Computed values

monoclinic ZnBa₂O₃ (C2/c, no. 15), Hᵢ center by r2SCAN, against HSE06's band edges → donor transition level below the conduction band minimum 1.48 eV, ionization energy of the deepest defect level, measured from the nearer band edge 1.48 eV, energy of the defect's acceptor level (E_VBM = 0) 2.93 eV, formation energy of H_i⁺ at the VBM relative to H₂ gas -1.36 eV
Sr2GeO4 (Pna21), Ni on Ge's site by r2SCAN, against HSE06's band edges → donor transition level below the conduction band minimum 4.21 eV, energy of the defect's acceptor level (E_VBM = 0) 2.19 eV, ionization energy of the deepest defect level, measured from the nearer band edge 2.19 eV